{"compound": "Ge(100)-2×1:H, with a single H on every dimer atom", "system": "full inhibitor layer of (dimethylamino)trimethylsilane (bound by SiMe3(NMe2) + H* → SiC3H9* + C2H7N), 1.28 nm² cell, 3.1 molecules per nm²", "method": "r2SCAN+rVV10", "remark": "the full layer is unfavourable at 200 °C and 100 Pa; this layer may not form", "mean surface-adsorbate Si-Ge bond length [Å]": 2.40, "mean Bader charge of the largest adsorbed fragment of a molecule [e]": 0.26, "change in the cell's dipole moment from the uninhibited surface (positive if its positive end points outward) [e Å]": 0.63}